1. Sc6Cu2O (space group P21/c): r²SCAN ΔE_f -0.9 eV per atom
2. Fe2NiI6Br2 (space group P-3): r²SCAN+U+rVV10 on-site magnetic moment m_Ni -1.47 μ_B, on-site magnetic moment m_Fe 3.74 μ_B, on-site magnetic moment m_I 0.08 μ_B, on-site magnetic moment m_Br 0.17 μ_B
3. Zn2K3CsH8 (space group P-3m1): r²SCAN mean atomic volume 20 A^3/atom
4. Pd2CaSr2 (space group Immm): r²SCAN average QTAIM charge of Sr 1.23 e, average QTAIM charge of Ca 1.18 e, average QTAIM charge of Pd -1.82 e
5. NpUCe2N6 (space group P21/c): r²SCAN ΔE_f -1.6 eV per atom
6. Ti3ZrSb4 (space group R3): r²SCAN ε″ (interband, 0.5 eV) 28, ε″ (interband, 0.75 eV) 23, ε″ (interband, 1 eV) 24, ε″ (interband, 1.25 eV) 23, ε″ (interband, 1.5 eV) 22, ε″ (interband, 2 eV) 18
7. AgCoLa2N (space group P4/mmm): r²SCAN unscreened intraband plasma energy 3.24 eV, lowest plasmon energy 10.52 eV, solar absorptivity of the opaque material 46 %, visible light transmission (VLT) through a 10 nm film 32 %, mean imaginary part of the interband dielectric function from 800 to 2500 nm 27
8. SnGa6Zn (space group P4/mmm): r²SCAN calculated E_gap with SO coupling 0.00 eV
9. η-Ni2Ti4N: r²SCAN B_0 195 GPa
10. TaZrB2 (space group Amm2): r²SCAN ħω_p 4.82 eV, rms band velocity at the Fermi level 5.94 ×10⁵ m/s, resistivity–mean free path product (ρλ) 13.0 ×10⁻¹⁶ Ω m², ħω_p,min 3.43 eV, maximum plasma frequency 6.62 eV, ρλ product along the best axis 7.24 ×10⁻¹⁶ Ω m²
11. ZnPdNb (space group Cmcm): r²SCAN width of the hyperbolic region 0.00 eV, mean imaginary part of the interband dielectric function from 800 to 2500 nm 46
12. filled skutterudite Fe4CeAs12: r²SCAN volume dependence of the magnetic moment, ∂ln m/∂ln V 7.22, hydrostatic bulk modulus 126 GPa